Simulation summary

Task: estimate the DFT-r2SCAN result for Ti4Ca4GeSi3O20 [P1] (remark: signs depend on the cell's orientation).
Answer: piezoelectric constant e21 0.03 C/m², piezoelectric constant e22 -2.04 C/m², piezoelectric constant e23 -0.54 C/m², piezoelectric constant e24 -0.05 C/m², piezoelectric constant e25 -0.02 C/m² and piezoelectric constant e26 1.24 C/m²

Q: What does r2SCAN+rVV10 and r2SCAN give for SeS [C2] (remark: signs depend on the cell's orientation)?
A: The piezoelectric constant e14 is 0.11 C/m², the piezoelectric constant e16 is 0.13 C/m², the piezoelectric constant e21 is 0.10 C/m², the piezoelectric constant e22 is 0.14 C/m², the piezoelectric constant e23 is 0.15 C/m² and the piezoelectric constant e25 is 0.16 C/m².

Q: What does DFT-r2SCAN give for Rb2Be2Si2O7 [Pnn2] (remark: signs depend on the cell's orientation)?
A: The piezoelectric constant e15 is -0.01 C/m², the piezoelectric constant e24 is -0.01 C/m², the piezoelectric constant e31 is 0.03 C/m², the piezoelectric constant e32 is 0.05 C/m² and the piezoelectric constant e33 is 0.05 C/m².

Q: What does PBEsol+U give for Fe5CuO8 [F-43m] (remark: signs depend on the cell's orientation)?
A: The piezoelectric constant e14 is -0.14 C/m².

Task: estimate the DFT-r2SCAN result for CaAlSiN3 [P21] (remark: signs depend on the cell's orientation).
Answer: piezoelectric constant e34 0.58 C/m² and piezoelectric constant e36 0.07 C/m²

Q: What does r2SCAN+rVV10 and r2SCAN give for Ca2Bi10O17 [P1] (remark: signs depend on the cell's orientation)?
A: The piezoelectric constant e11 is 1.04 C/m², the piezoelectric constant e12 is 0.65 C/m², the piezoelectric constant e13 is 0.05 C/m², the piezoelectric constant e14 is -0.11 C/m², the piezoelectric constant e15 is -0.04 C/m² and the piezoelectric constant e16 is 0.53 C/m².

Q: What does r2SCAN+rVV10 and r2SCAN give for Sr3GeSe4 [Pmm2] (remark: signs depend on the cell's orientation)?
A: The piezoelectric constant e15 is 1.02 C/m², the piezoelectric constant e24 is 0.88 C/m², the piezoelectric constant e31 is -0.05 C/m², the piezoelectric constant e32 is 0.00 C/m² and the piezoelectric constant e33 is 0.20 C/m².

Task: estimate the DFT-r2SCAN result for GaCuTeS [I212121] (remark: signs depend on the cell's orientation).
Answer: piezoelectric constant e14 0.04 C/m², piezoelectric constant e25 0.09 C/m² and piezoelectric constant e36 0.05 C/m²

Q: What does r2SCAN+U and HSE06 give for In2NiGeO6 [R3] (remark: signs depend on the cell's orientation)?
A: The piezoelectric constant e11 is -0.11 C/m², the piezoelectric constant e14 is 0.11 C/m², the piezoelectric constant e15 is -0.20 C/m², the piezoelectric constant e22 is 0.07 C/m², the piezoelectric constant e31 is -0.56 C/m² and the piezoelectric constant e33 is -1.76 C/m².

Task: estimate the r2SCAN+U and HSE06 result for FeW3P6O24 [P1] (remark: signs depend on the cell's orientation).
Answer: piezoelectric constant e11 0.01 C/m², piezoelectric constant e12 -0.09 C/m², piezoelectric constant e13 -0.09 C/m², piezoelectric constant e14 0.01 C/m², piezoelectric constant e15 0.21 C/m² and piezoelectric constant e16 -0.11 C/m²

Task: estimate the r2SCAN+rVV10 and r2SCAN result for Ag2CuVTe4 [P-42m] (remark: signs depend on the cell's orientation).
Answer: piezoelectric constant e14 0.15 C/m² and piezoelectric constant e36 0.17 C/m²

Task: estimate the r2SCAN+U and HSE06 result for CoCuSrF6 [C2] (remark: signs depend on the cell's orientation).
Answer: piezoelectric constant e34 -0.02 C/m² and piezoelectric constant e36 -0.19 C/m²

Task: estimate the DFT-r2SCAN result for K3TaF8 (potassium octafluorotantalate(V)) [P63mc] (remark: signs depend on the cell's orientation).
Answer: piezoelectric constant e15 0.07 C/m², piezoelectric constant e31 0.10 C/m² and piezoelectric constant e33 -0.38 C/m²

Q: What does DFT-r2SCAN give for SnSrSi3O9 [P-6c2] (remark: signs depend on the cell's orientation)?
A: The piezoelectric constant e22 is 0.11 C/m².

Q: What does r2SCAN+U and HSE06 give for CrGaTeO6 [P42nm] (remark: signs depend on the cell's orientation)?
A: The piezoelectric constant e15 is 0.04 C/m², the piezoelectric constant e31 is 0.04 C/m² and the piezoelectric constant e33 is -0.05 C/m².

Task: estimate the DFT-r2SCAN result for ZnCaOSe [P63mc] (remark: signs depend on the cell's orientation).
Answer: piezoelectric constant e15 0.53 C/m², piezoelectric constant e31 0.63 C/m² and piezoelectric constant e33 -0.30 C/m²

Q: What does DFT-r2SCAN give for Na2MgGeO4 [Pc] (remark: signs depend on the cell's orientation)?
A: The piezoelectric constant e31 is 0.02 C/m², the piezoelectric constant e32 is -0.04 C/m², the piezoelectric constant e33 is 0.01 C/m² and the piezoelectric constant e35 is 0.31 C/m².

Task: estimate the DFT-r2SCAN result for LiCl (lithium chloride) [P63mc] (remark: signs depend on the cell's orientation).
Answer: piezoelectric constant e15 -0.13 C/m², piezoelectric constant e31 -0.18 C/m² and piezoelectric constant e33 0.38 C/m²

Q: What does DFT-r2SCAN give for Al2BaSiS6 [P1] (remark: signs depend on the cell's orientation)?
A: The piezoelectric constant e31 is -0.07 C/m², the piezoelectric constant e32 is -0.03 C/m², the piezoelectric constant e33 is -0.37 C/m², the piezoelectric constant e34 is -0.23 C/m², the piezoelectric constant e35 is -0.03 C/m² and the piezoelectric constant e36 is -0.11 C/m².

Task: estimate the DFT-r2SCAN result for Sn3In4O12 [P1] (remark: signs depend on the cell's orientation).
Answer: piezoelectric constant e31 -0.09 C/m², piezoelectric constant e32 -0.33 C/m², piezoelectric constant e33 -0.68 C/m², piezoelectric constant e34 0.42 C/m², piezoelectric constant e35 0.14 C/m² and piezoelectric constant e36 0.03 C/m²

Q: What does r2SCAN+rVV10 and r2SCAN give for Janus SnSeS [P3m1] (remark: signs depend on the cell's orientation)?
A: The piezoelectric constant e15 is -0.05 C/m², the piezoelectric constant e22 is 0.15 C/m², the piezoelectric constant e31 is 0.00 C/m² and the piezoelectric constant e33 is -0.07 C/m².

Task: estimate the r2SCAN+rVV10 and r2SCAN result for GeTeSe [P1] (remark: signs depend on the cell's orientation).
Answer: piezoelectric constant e11 -0.07 C/m², piezoelectric constant e12 -0.01 C/m², piezoelectric constant e13 -0.07 C/m², piezoelectric constant e14 0.03 C/m², piezoelectric constant e15 -0.20 C/m² and piezoelectric constant e16 0.10 C/m²

Task: estimate the r2SCAN+rVV10 and r2SCAN result for ScAuTe2 [P-421m] (remark: signs depend on the cell's orientation).
Answer: piezoelectric constant e14 -0.66 C/m² and piezoelectric constant e36 -0.84 C/m²

Q: What does DFT-r2SCAN give for TiAg2BaS4 [I222] (remark: signs depend on the cell's orientation)?
A: The piezoelectric constant e14 is -0.12 C/m², the piezoelectric constant e25 is 0.22 C/m² and the piezoelectric constant e36 is -0.13 C/m².

Task: estimate the DFT-r2SCAN result for Ga2Zn3CdAg2S8 [P1] (remark: signs depend on the cell's orientation).
Answer: piezoelectric constant e21 -0.01 C/m², piezoelectric constant e22 0.04 C/m², piezoelectric constant e23 -0.09 C/m², piezoelectric constant e24 0.01 C/m², piezoelectric constant e25 0.00 C/m² and piezoelectric constant e26 -0.14 C/m²

Task: estimate the DFT-r2SCAN result for Bi4SrSi3O13 [P63] (remark: signs depend on the cell's orientation).
Answer: piezoelectric constant e14 0.34 C/m², piezoelectric constant e15 0.15 C/m², piezoelectric constant e31 0.38 C/m² and piezoelectric constant e33 1.57 C/m²

Task: estimate the r2SCAN+rVV10 and r2SCAN result for ordered Mg0.5Hg0.5Te [Pmn21] (remark: signs depend on the cell's orientation).
Answer: piezoelectric constant e15 -0.09 C/m², piezoelectric constant e24 0.14 C/m², piezoelectric constant e31 -0.16 C/m², piezoelectric constant e32 0.10 C/m² and piezoelectric constant e33 0.06 C/m²

Task: estimate the DFT-r2SCAN result for clinohedrite (CaZnSiO4·H2O) (remark: signs depend on the cell's orientation).
Answer: piezoelectric constant e31 0.12 C/m², piezoelectric constant e32 -0.09 C/m², piezoelectric constant e33 0.37 C/m² and piezoelectric constant e35 -0.06 C/m²

Task: estimate the r2SCAN+rVV10 and r2SCAN result for In2Au2Se3S [C2] (remark: signs depend on the cell's orientation).
Answer: piezoelectric constant e14 0.11 C/m², piezoelectric constant e16 0.18 C/m², piezoelectric constant e21 0.03 C/m², piezoelectric constant e22 -0.04 C/m², piezoelectric constant e23 -0.15 C/m² and piezoelectric constant e25 0.03 C/m²

Task: estimate the DFT-r2SCAN result for AgYSeS [P21] (remark: signs depend on the cell's orientation).
Answer: piezoelectric constant e14 0.36 C/m², piezoelectric constant e16 -0.01 C/m², piezoelectric constant e21 -0.03 C/m², piezoelectric constant e22 -0.04 C/m², piezoelectric constant e23 0.18 C/m² and piezoelectric constant e25 -0.08 C/m²

Task: estimate the DFT-r2SCAN result for 6H-zinc monoselenide (remark: signs depend on the cell's orientation).
Answer: piezoelectric constant e15 -0.02 C/m², piezoelectric constant e31 -0.02 C/m² and piezoelectric constant e33 0.01 C/m²

Q: What does DFT-r2SCAN give for Cu2ZnSiSe4 (copper zinc silicon selenide) [I-42m] (remark: signs depend on the cell's orientation)?
A: The piezoelectric constant e14 is -0.01 C/m² and the piezoelectric constant e36 is 0.01 C/m².